Calculated properties

1. clean Ir(111), band of the in-plane vibration of H bonded to three Ir (the higher in wavenumber of 2 such; one mode per cell) at the reacting site before the step OMe* + H* → MeOH (earlier: MeOH dissociates at a bond to H), 1.0 nm² cell: DFT-PBEsol (remark: such values missed their lab check in r2SCAN+rVV10) ω_harm 732 cm⁻¹
2. Ge(100)-(2×1), with one SH and one H on each dimer, and every SH on the same side of the row, band of the symmetric Si-C stretch of CH3 bonded to Si (one mode per cell) at the reacting site after the step S-H* + SiMe3(NMe2) → S-SiMe3* + HNMe2, 1.3 nm² cell: rev-vdW-DF2 (remark: the product may have lower forms) ω_harm 611 cm⁻¹